Relaxed structures from a DFT study of Ti on Mo's site next to a vacancy of S in MoS2 (P63/mmc); 2H polytype, at the measured lattice

They can include metastable forms, forms that only their symmetry keeps from distorting, and reference structures, such as a clean host or a free molecule. Many lattices were held, and may come from another functional. Learned potentials proposed many of the starting structures, and made any amorphous part.

A supercell with the defect (39 Mo, 79 S and 1 Ti atoms), relaxed in r2SCAN:
119
Lattice="12.676 0 0 1.5845 -2.7444 -12.324 1.5845 13.7222 0" pbc="T T T"
S 3.14 -1.855 -10.799
S 12.703 -1.855 -10.8
S 6.335 -1.831 -10.811
S 9.508 -1.834 -10.812
S 4.749 0.922 -10.812
S 7.926 0.919 -10.818
S 11.091 0.916 -10.816
S 14.26 0.901 -10.791
S 3.166 3.673 -10.787
S 6.344 3.665 -10.802
S 9.507 3.673 -10.802
S 12.67 3.658 -10.797
S 7.91 6.426 -10.772
S 11.104 6.425 -10.77
S 9.506 9.15 -10.8
S 6.275 9.16 -10.769
S 12.736 9.159 -10.769
S 4.738 6.438 -10.744
S 14.278 6.438 -10.741
Mo 4.751 -0.906 -9.261
Mo 7.923 -0.908 -9.263
Mo 11.089 -0.907 -9.262
Mo 6.345 1.827 -9.258
Mo 9.507 1.833 -9.258
Mo 1.582 -0.931 -9.23
Mo 3.169 1.831 -9.247
Mo 12.665 1.822 -9.25
Mo 4.775 4.56 -9.231
Mo 7.924 4.574 -9.242
Mo 11.089 4.572 -9.24
Mo 14.236 4.56 -9.228
Mo 6.338 7.34 -9.201
Mo 9.505 7.331 -9.231
Mo 12.674 7.338 -9.199
Mo 4.768 10.119 -9.186
Mo 7.921 10.069 -9.245
Mo 11.093 10.067 -9.244
Mo 14.245 10.117 -9.184
Ti 3.173 7.204 -9.111
S 3.169 9.136 -7.831
S 1.58 0.917 -7.693
S 4.76 0.919 -7.702
S 7.926 0.914 -7.704
S 11.078 0.915 -7.7
S 6.354 3.637 -7.691
S 12.656 3.636 -7.686
S 3.168 3.652 -7.695
S 9.504 3.654 -7.691
S 7.932 6.402 -7.678
S 11.077 6.401 -7.677
S 6.349 9.173 -7.661
S 9.505 9.166 -7.684
S 12.663 9.17 -7.662
S 4.781 11.916 -7.667
S 7.927 11.906 -7.708
S 11.086 11.903 -7.708
S 14.227 11.914 -7.668
S 4.784 6.35 -7.632
S 14.23 6.351 -7.632
S 1.586 -0.917 -4.637
S 4.756 -0.915 -4.631
S 7.924 -0.914 -4.63
S 11.089 -0.915 -4.633
S 3.171 1.829 -4.633
S 6.339 1.829 -4.631
S 9.506 1.829 -4.631
S 12.675 1.829 -4.633
S 1.586 4.574 -4.631
S 4.753 4.573 -4.631
S 7.922 4.575 -4.632
S 11.093 4.575 -4.632
S 3.17 7.322 -4.631
S 6.338 7.32 -4.633
S 9.509 7.322 -4.632
S 12.679 7.319 -4.632
S 4.748 10.059 -4.635
S 7.924 10.066 -4.63
S 11.094 10.066 -4.63
S 14.268 10.058 -4.638
Mo 1.584 0.912 -3.081
Mo 4.753 0.914 -3.077
Mo 7.922 0.915 -3.075
Mo 11.092 0.913 -3.078
Mo 3.169 3.658 -3.077
Mo 6.338 3.659 -3.078
Mo 9.507 3.66 -3.078
Mo 12.676 3.658 -3.078
Mo 1.586 6.404 -3.078
Mo 4.754 6.405 -3.079
Mo 7.923 6.406 -3.08
Mo 11.093 6.406 -3.079
Mo 3.169 9.149 -3.074
Mo 6.337 9.15 -3.08
Mo 12.679 9.15 -3.08
Mo 9.509 9.151 -3.077
Mo 4.752 11.89 -3.081
Mo 7.923 11.893 -3.075
Mo 11.093 11.893 -3.075
Mo 14.261 11.89 -3.086
S 3.167 1.827 -1.524
S 6.336 1.83 -1.522
S 9.508 1.83 -1.523
S 12.677 1.827 -1.524
S 1.584 4.574 -1.522
S 4.753 4.575 -1.524
S 7.923 4.577 -1.525
S 11.092 4.576 -1.524
S 3.17 7.319 -1.52
S 6.338 7.321 -1.524
S 9.508 7.321 -1.523
S 12.677 7.322 -1.523
S 1.584 10.068 -1.521
S 4.753 10.065 -1.521
S 7.922 10.063 -1.522
S 11.095 10.063 -1.521
S 3.165 12.803 -1.526
S 6.334 12.806 -1.522
S 9.508 12.807 -1.52
S 12.683 12.804 -1.523
